Q: What does r²SCAN give for the monoclinic Li4Zr9N12(001) surface (space group No. 12)?
A: The workfunction is 1.31 eV.

Q: What does r²SCAN+rVV10 give for the alpha-Hg(01-15) surface (space group No. 166)?
A: The workfunction is 4.29 eV.
Experimentally, Hg (solid, R-3m) has a work function of 4.43 eV (polycrystal, 173 K).

Q: What does r²SCAN give for the monoclinic Zr5Ge2(20-1) surface (space group No. 15)?
A: The workfunction is 3.83 eV.

Q: What does r²SCAN give for the L12 Cu3Ag(221) surface (space group No. 221)?
A: The workfunction is 4.46 eV.

Q: What does r²SCAN+rVV10 give for the orthorhombic Li3B2N2(001) surface (space group No. 71)?
A: The workfunction is 3.04 eV.

Task: estimate the r²SCAN result for the monoclinic Sm3Ru2Ge4(31-1) surface (space group No. 12).
Answer: workfunction 3.79 eV

Q: What does r²SCAN give for the tetragonal W2Si3(110) surface (space group No. 139)?
A: The workfunction is 4.46 eV.

Task: estimate the r²SCAN result for the trigonal Zr30In5BBi18(10-12) surface (space group No. 162).
Answer: workfunction 3.88 eV

Task: estimate the r²SCAN result for the tetragonal CaThBi2(110) surface (space group No. 123).
Answer: workfunction 4.08 eV

Q: What does r²SCAN+rVV10 give for the orthorhombic Sc3As2S(010) surface (space group No. 71)?
A: The workfunction is 3.41 eV.

Task: estimate the r²SCAN result for the orthorhombic Y2Pt(001) surface (space group No. 62).
Answer: workfunction 2.81 eV

Task: estimate the r²SCAN result for the hexagonal Hf9W4S(11-20) surface (space group No. 194).
Answer: workfunction 3.33 eV

Task: estimate the r²SCAN result for the orthorhombic Hf4GaC2(023) surface (space group No. 63).
Answer: workfunction 3.65 eV

Task: estimate the r²SCAN result for the orthorhombic Sc3ReC4(101) surface (space group No. 71).
Answer: workfunction 2.97 eV

Q: What does r²SCAN give for the (100) surface of Hf2TiGe2 (space group P4/mbm)?
A: The workfunction is 3.74 eV.

Q: What does r²SCAN give for the (010) surface of VW (space group Cmmm)?
A: The workfunction is 4.87 eV.